{"compound": "TiCu9In2", "space_group": "R-3m", "system": "Ge substituting for In, 1 in 8", "method": "HSE06 hybrid DFT", "average DOS within approximately ±0.4 eV of the Fermi level [states/eV per atom]": 0.383}
{"compound": "tetragonal Y3ScIn4", "space_group": "P4/mmm, tetragonal", "method": "r2SCAN meta-GGA", "average DOS within approximately ±0.4 eV of the Fermi level [states/eV per atom]": 0.599}